Calculated properties

triclinic BaI4 (P-1), (100) facet, 23.0 Å slab by hybrid DFT (HSE06) → γ_surf 0.1 J m-2
GePbC (P-3m1), (11-20) surface, 5.8 Å film by DFT (LDA) (remark: doubtful: it includes the strain energy of another functional's geometry) → γ_surf 1.0 J m-2
orthorhombic As2Te2TiZr (Imm2), (100) facet, 5.4 Å slab by TM (remark: doubtful: it includes the strain energy of another functional's geometry) → γ_surf 1.1 J m-2
tetragonal HfO4W (I4_1md), (110) facet, 7.2 Å slab by hybrid DFT (HSE06) (remark: doubtful: it includes the strain energy of another functional's geometry) → γ_surf 1.1 J m-2
monoclinic I3InSn (C2/m), (001) facet, 11.6 Å slab by DFT (LDA) (remark: doubtful: it includes the strain energy of another functional's geometry) → γ_surf 0.1 J m-2
tetragonal NbPd3Zr4 (P4/mmm), (110) facet, 7.2 Å slab by r2SCAN+D3(BJ) → γ_surf 2.1 J m-2
Nb2Ni7 (C2/m), (001) surface, 5.9 Å film by SevenNet-l3i5 (machine-learned potential) → γ_surf 1.7 J m-2
hexagonal Cu2SnZr (P6_3/mmc), (10-10) facet, 3.7 Å slab by DFT (r2SCAN) → γ_surf 1.8 J m-2
Ni3Fe (R-3m), (11-20) surface, 6.2 Å film by DFT (r2SCAN) → γ_surf 2.4 J m-2
tetragonal HfInIr2 (I4/mmm), (100) facet, 4.3 Å slab by PET-MAD-S 1.6 (machine-learned potential) → γ_surf 2.0 J m-2
monoclinic AlNbO4 (aluminum niobate) (P2/c), (001) facet, 12.2 Å slab by DFT-PBEsol → γ_surf 1.5 J m-2
hexagonal PtSiZr (P6_3mc), (10-10) facet, 3.6 Å slab by HSE12s (remark: doubtful: it includes the strain energy of another functional's geometry) → γ_surf 2.3 J m-2